Simulation summary

Formula; Space group; System; Theory; Remark; Surface energy per unit area [J/m²]
half-Heusler LuPtBi(110); F-43m, No. 216; 9.4-Å-thick slab; optB88-vdW; doubtful: it includes the strain energy of another functional's geometry; 1.12
tetragonal B2AlN3(100); I-4m2, No. 119; 5.4-Å-thick slab; DFT-PBE; -; 0.54